W (Im-3m), Ar replacing W at a ⟨100⟩ dislocation of edge character, b = ⟨100⟩, line direction ⟨011⟩, slip plane (011), defect spacing of 8.9 Å along the line by r²SCAN on PBEsol geometries (remark: this method missed its lab check) -> binding energy to the dislocation (positive if they attract) 4.50 eV
AlSb (F-43m), Cu on Al's site at the Sb core of the 30° Shockley partial, Burgers vector 1/6⟨112⟩, line along ⟨110⟩, glide plane (111), core structure: glide set, with its core atoms paired along the line, one defect per 17.5 Å of line by dielectric-dependent r²SCAN hybrid on r²SCAN geometries (remark: the same calculation in r2SCAN missed its lab check in Si; includes the potential of a charged line, which depends on the cell) -> binding energy to the dislocation (positive if they attract, charge -2) 0.62 eV
Ta (Im-3m), Ti on Ta's site at the 1/2⟨111⟩ 71° mixed dislocation, Burgers vector 1/2⟨111⟩, line along ⟨111⟩, glide plane (110), one defect per 8.5 Å of line by DFT-PBEsol (remark: the same calculation in r2SCAN missed its lab check) -> binding energy to the dislocation (positive if they attract) 0.38 eV
Si (Fd-3m), interstitial tantalum atom at a 90° Shockley partial dislocation, Burgers vector 1/6⟨112⟩, line along ⟨110⟩, glide plane (111), core structure: glide set, with the single-period reconstruction, one defect per 15.4 Å of line by HSE06 on r²SCAN geometries (remark: the same calculation in r2SCAN missed its lab check; the clean core has a lower form, which was corrected for) -> binding energy to the dislocation (positive if they attract, Fermi level 0.1 eV above the valence band) 0.73 eV, binding energy to the dislocation (positive if they attract, Fermi level 0.98 eV above the valence band) 1.01 eV
ZnO (P63mc), Zn-site Sn at a c-type TSD, b = [0001], line direction [0001], lowest-energy core found, one defect every 10.4 Å along the line by dielectric-dependent r²SCAN hybrid on r²SCAN geometries (remark: the same calculation in r2SCAN missed its lab check in Si; the core shifts or is rebuilt, so it depends on the defects' spacing) -> binding energy to the dislocation (positive if they attract, charge +2) 1.14 eV
CdTe (F-43m), Na replacing Cd at a full screw dislocation, Burgers vector 1/2⟨110⟩, line along ⟨110⟩, core structure: shuffle set, in the middle of a six-membered ring, one defect per 18.5 Å of line by dielectric-dependent r²SCAN hybrid on r²SCAN geometries (remark: the same calculation in r2SCAN missed its lab check in Si) -> binding energy to the dislocation (positive if they attract, charge -1) 0.59 eV
SiC (F-43m), interstitial F at the Si core of the Lomer edge dislocation, Burgers vector 1/2⟨110⟩, line along ⟨110⟩, glide plane (001), core structure: 5/7 ring, one defect per 12.3 Å of line by HSE06 on r²SCAN geometries (remark: the same calculation in r2SCAN missed its lab check in Si; the crystal between the cell's cores is strongly sheared) -> binding energy to the dislocation (positive if they attract, charge +1) 4.83 eV
GaP (F-43m), Ga vacancy sitting at the P core of a Lomer edge dislocation, Burgers vector 1/2⟨110⟩, line along ⟨110⟩, glide plane (001), core structure: 5/7 ring, one defect per 15.4 Å of line by DFT-r2SCAN (remark: this method missed its lab check in Si; may be much too strong, as the cell's other dislocations add to the shear; includes the potential of a charged line, which depends on the cell; the crystal between the cell's cores is strongly sheared) -> binding energy to the dislocation (positive if they attract, Fermi level 0.34 eV above the valence band) 1.82 eV, binding energy to the dislocation (positive if they attract, Fermi level 1.14 eV above the valence band) 2.21 eV
Zr (P63/mmc), interstitial C at the prismatic ⟨a⟩ edge dislocation, Burgers vector 1/3⟨11-20⟩, line along [0001], glide plane (1-100), one defect per 10.2 Å of line by DFT-PBEsol (remark: the same calculation in r2SCAN missed its lab check in other metals) -> binding energy to the dislocation (positive if they attract) 0.16 eV
BAs (F-43m), interstitial O at the B core of the 90° Shockley partial, Burgers vector 1/6⟨112⟩, line along ⟨110⟩, glide plane (111), core structure: glide set, with the double-period reconstruction, one defect per 13.5 Å of line by HSE06 on r²SCAN geometries (remark: the same calculation in r2SCAN missed its lab check in Si) -> binding energy to the dislocation (positive if they attract, charge 0) 2.34 eV
Pt (Fm-3m), Fe on Pt's site at the 1/2⟨110⟩ 60° dislocation, Burgers vector 1/2⟨110⟩, line along ⟨110⟩, glide plane (111), one defect per 8.3 Å of line by RPBE on PBEsol geometries (remark: the same calculation in r2SCAN missed its lab check in other metals) -> binding energy to the dislocation (positive if they attract) 0.02 eV
GaAs (F-43m), Ga-site Al at the 90° As-core Shockley partial, Burgers vector 1/6⟨112⟩, line along ⟨110⟩, glide plane (111), core structure: glide set, with the double-period reconstruction, one defect per 16.0 Å of line by DFT-r2SCAN (remark: this method missed its lab check in Si; only the best place tried, as it's hardly bound or is repelled) -> binding energy to the dislocation (positive if they attract, charge 0) 0.02 eV
GaSb (F-43m), Sb-site P at the 30° Ga-core Shockley partial, Burgers vector 1/6⟨112⟩, line along ⟨110⟩, glide plane (111), core structure: glide set, with its core atoms paired along the line, one defect per 17.3 Å of line by HSE06 on r²SCAN geometries (remark: the same calculation in r2SCAN missed its lab check in Si; an electronic state is unsure) -> binding energy to the dislocation (positive if they attract, charge 0) 0.20 eV
C (Fd-3m), interstitial helium atom at a 90° Shockley partial dislocation, Burgers vector 1/6⟨112⟩, line along ⟨110⟩, glide plane (111), core structure: glide set, with the double-period reconstruction, one defect per 10.1 Å of line by dielectric-dependent r²SCAN hybrid on r²SCAN geometries (remark: the same calculation in r2SCAN missed its lab check in Si) -> binding energy to the dislocation (positive if they attract, charge 0) 2.79 eV
AlAs (F-43m), Fe on Al's site at the Al core of the 30° Shockley partial, Burgers vector 1/6⟨112⟩, line along ⟨110⟩, glide plane (111), core structure: glide set, with its core atoms paired along the line, one defect per 16.1 Å of line by HSE06 on r²SCAN geometries (remark: the same calculation in r2SCAN missed its lab check in Si; includes the potential of a charged line, which depends on the cell) -> binding energy to the dislocation (positive if they attract, Fermi level 0.86 eV above the valence band) 0.93 eV, binding energy to the dislocation (positive if they attract, Fermi level 1.83 eV above the valence band) 0.12 eV
Ge (Fd-3m), fluorine interstitial at the Lomer edge dislocation, Burgers vector 1/2⟨110⟩, line along ⟨110⟩, glide plane (001), core structure: 5/7 ring, one defect per 16.1 Å of line by HSE06 on r²SCAN geometries (remark: the same calculation in r2SCAN missed its lab check in Si; an electronic state is unsure; the crystal between the cell's cores is strongly sheared) -> binding energy to the dislocation (positive if they attract, Fermi level 0.05 eV above the valence band) 1.15 eV, binding energy to the dislocation (positive if they attract, Fermi level 0.14 eV above the valence band) 1.15 eV
AlN (P63mc), Ni substituting for Al at an a-type threading edge dislocation (TED), Burgers vector 1/3⟨11-20⟩, line along [0001], glide plane (1-100), core structure: 4 ring, one defect per 10.0 Å of line by HSE06 on r²SCAN geometries (remark: the same calculation in r2SCAN missed its lab check in Si; the clean core has a lower form, which was corrected for; the core shifts or is rebuilt, so it depends on the defects' spacing) -> binding energy to the dislocation (positive if they attract, Fermi level 0.5 eV above the valence band) 1.66 eV, binding energy to the dislocation (positive if they attract, Fermi level 3.72 eV above the valence band) 1.51 eV
BN (F-43m), Be replacing B at a full screw dislocation, Burgers vector 1/2⟨110⟩, line along ⟨110⟩, lowest-energy core found, one defect per 10.2 Å of dislocation line by dielectric-dependent r²SCAN hybrid on r²SCAN geometries (remark: the same calculation in r2SCAN missed its lab check in Si) -> binding energy to the dislocation (positive if they attract, charge -1) 0.72 eV
InP (F-43m), P vacancy at the P core of the Lomer edge dislocation, Burgers vector 1/2⟨110⟩, line along ⟨110⟩, glide plane (001), core structure: 5/7 ring, one defect per 16.7 Å of line by DFT-r2SCAN (remark: this method missed its lab check in Si; includes the potential of a charged line, which depends on the cell; the crystal between the cell's cores is strongly sheared) -> binding energy to the dislocation (positive if they attract, charge +1) 1.22 eV
GaN (P63mc), B on Ga's site at the threading edge (a-type) dislocation, Burgers vector 1/3⟨11-20⟩, line along [0001], glide plane (1-100), core structure: 5/7 ring, one defect per 10.4 Å of line by dielectric-dependent r²SCAN hybrid on r²SCAN geometries (remark: the same calculation in r2SCAN missed its lab check in Si) -> binding energy to the dislocation (positive if they attract, charge 0) 3.04 eV
ZnS (F-43m), Zn-site S in the core of the 30° Zn-core Shockley partial, Burgers vector 1/6⟨112⟩, line along ⟨110⟩, glide plane (111), core structure: glide set, unreconstructed, one defect per 15.2 Å of line by DFT-r2SCAN (remark: this method missed its lab check in Si) -> binding energy to the dislocation (positive if they attract, charge 0) 1.56 eV
ZnTe (F-43m), Zn-site Cd at the 30° Te-core Shockley partial, dislocation with b = 1/6⟨112⟩ and u = ⟨110⟩ on the (111) slip plane, lowest-energy core found, one defect per 17.3 Å of dislocation by DFT-r2SCAN (remark: this method missed its lab check in Si) -> binding energy to the dislocation (positive if they attract, charge 0) 0.19 eV